{"formula": "methylated a-SiO2 (SiOCH model) with 2.8 Si-CH3 and 1.4 OH per nm²", "case": "tricarbonyl(1,3-cyclohexadiene)ruthenium adsorbed on a full inhibitor layer of acetic acid (bound by AcOH + OH* → C2H3O2* + H2O; 0.7 per nm²), surface cell area 1.45 nm²", "xc": "HSE06-D3(BJ)//r²SCAN+rVV10", "remark": "not checked against measurements; one patch of a glass that a learned potential made; the slab may have a lower form", "molecular ΔE_ads (negative for binding) [eV]": -0.66}